Simulation summary

| Crystal | Space group | Case | Method | Remark | Result |
|---|---|---|---|---|---|
| CuAu-ordered InAlAs2 | P-4m2 | interstitial Al | r2SCAN+rVV10 with HSE06 band edges | further charges may be stable | transition level ε(+2/+1) measured from the VBM 0.77 eV; transition level ε(+2/+1) measured down from the CBM 0.76 eV |
| IrFeNbMg | No. 216 | - | r2SCAN | - | DOS at EF 0.52 per eV per atom |
| AlAu2NiO6 | No. 15 | - | r2SCAN+U | - | principal EFG component Vzz at the Au site 12.9 ×10²¹ V/m²; asymmetry parameter of the electric field gradient at Au 0.71 |
| MnCa2N2 | No. 12 | - | r2SCAN + spin-orbit coupling | - | orbital contribution to the Mn magnetic moment with spins oriented along [−0.07 0 1] 0.005 Bohr magnetons |